Simulation summary

At the r²SCAN+U level, Cu3LaTl2F12 (space group P-1, No. 2) shows an energy above the convex hull of 78 meV atom⁻¹, a D_calc of 6.04 g/cm3 and a formation energy with SOC of -2.410 eV/atom.